First-principles data

[rigid-ion Morse (force field)] GeSiO4 (P63), +1.5% uniaxial strain along [0001] (remark: doubtful): E_strained − E_unstrained = 2.120 meV atom⁻¹, stress along the uniaxial loading direction (positive for tension) = 2.419 GPa
[DFT-PBE] tetragonal PbTiO3 (P4mm), -3% uniaxial strain along [100]: E_strained − E_unstrained = 4.743 meV atom⁻¹, stress along the uniaxial loading direction (positive for tension) = -3.502 GPa